alpha-quartz SiO2 (P3221), Mg on Si's site next to interstitial Li, net spin 1 μB at charge 0 and 0 μB at charge -1 | r2SCAN | mass-weighted displacement ΔQ between the charge states (0/-1): 1.75 amu^½ Å | largest displacement of an atom between the charge states (0/-1): 0.18 Å